We ran DFT-PBEsol on the (11$\bar{2}$2) surface of Hf$_5$Ir$_3$B (hafnium iridium boride) in P6$_3$/mcm and found that its work function is 4.00 eV.
When the (10-12) surface of Mn3Pt in P63/mmc is calculated with DFT-r2SCAN, the work function is 3.93 eV.